Computed values

compound; space group; case; theory; remark; result
Bi7Br3; #12; at 2 GPa; DFT-PBEsol; -; atomic volume 31 Å³ per atom
NbZrGe2O8; #115; at 3 GPa; DFT-PBEsol; -; relative volume change -1.833 %
Mg2GeSiN4; Pc; -; rSCAN; doubtful: it includes the strain energy of another functional's geometry; E_f -1.1 eV per atom
HfWSiPd; Pmmm; on the lattice of HfWSiGe; DFT-PBE; -; "average nearest-neighbour interatomic distance 2.659 Å; average distance from the Pd site to its 14 nearest neighbors 2.982 Å"